First-principles data

Task: estimate the HISS result for a (10-10)-oriented Ti2Co3Si surface (P6_3/mmc) (12.4 Å thick film).
Answer: calculated band gap 0.0 eV

Task: estimate the PBEsol result for I substituting for Te in NpTe (Fm-3m) (1 in 16).
Answer: unit-cell parameter a 6.097 Å, average distance from the dopant site to its 6 nearest neighbors 3.063 Å and change in average atomic volume -0.086 %

Task: estimate the r²SCAN result for a Co atom occupying an Au lattice site (Co_Au) in LaAuO3 (P2_1/m) (1 out of 6).
Answer: substitutional energy -1.8 eV

Q: What does HSE06 give for HfAg5 (P4/mmm)?
A: The density of states N(E) averaged over approximately E_F ± 0.4 eV is 0.435 states/eV per atom.

Task: estimate the r²SCAN result for Br substituting for S (site 3 of 4) in In5S7 (C2/m) (1 in 21).
Answer: density of states N(E) averaged over approximately E_F ± 0.4 eV 0.178 states/eV per atom

Q: What does r²SCAN give for a (11-20)-oriented ordered BaS0.25Se0.75 surface (R-3m) (6.9 Å thick film)?
A: The ionization potential is 3.6 eV.

Task: estimate the LDA result for a (10-10)-oriented Al5Si surface (P-62m) (4.2 Å thick film).
Answer: vacuum work function 4.2 eV

Q: What does HSE06 give for a Na atom occupying a Mg lattice site (Na_Mg) in magnesium monoxide (Fm-3m) (1 out of 16)?
A: The substitutional energy is 5.8 eV.

Q: What does r2SCAN+SOC give for a (10-10)-oriented Ba2Pt3Zn6 surface (P-62m) (6.8 Å thick film)?
A: The density of states N(E) averaged over approximately E_F ± 0.2 eV is 0.392 states/eV per atom.

Q: What does r²SCAN give for Ga2Al3BAs6 (Pm)?
A: The calculated largest energy gap near the Fermi level is 0.830 eV and the calculated HOMO-LUMO energy gap ΔE_HL is 0.830 eV.

Task: estimate the r²SCAN result for a Cl atom occupying a Te lattice site (Cl_Te) (site 7 of 8) in ordered Cd0.375Zn0.625Te (P1) (1 out of 16).
Answer: unit-cell parameter a 4.411 Å, b 9.989 Å, lattice parameter c 11.71 Å, average distance from the dopant site to its 4 nearest neighbors 2.698 Å and change in average atomic volume -0.405 %

Task: estimate the HSEsol result for a (101)-oriented Pd5AgZn4 surface (P4/mmm) (11.4 Å thick film).
Answer: calculated band gap 0.0 eV

Task: estimate the r²SCAN result for ScNbBi (Fmmm).
Answer: calculated band gap 0.0 eV

Task: estimate the PBEsol result for a Sc atom occupying a Ti lattice site (Sc_Ti) in TiTaAl4 (Cmcm) (1 out of 6).
Answer: density of states N(E) averaged over approximately E_F ± 0.4 eV 0.424 states/eV per atom

Task: estimate the SCAN result for the neutral Sb vacancy (V_Sb) in ordered AlP0.375As0.5Sb0.125 (Pm) (periodic cell with 64 atoms).
Answer: calculated largest energy gap near the Fermi level 0.562 eV and calculated HOMO-LUMO energy gap ΔE_HL 0.422 eV

Q: What does LDA give for a Ru atom occupying a Ti lattice site (Ru_Ti) (next to 4 C and 2 N) in ordered Hf0.5Ti1.5CN (P4/mmm) (1 out of 12)?
A: The density of states N(E) averaged over approximately E_F ± 0.4 eV is 0.354 states/eV per atom.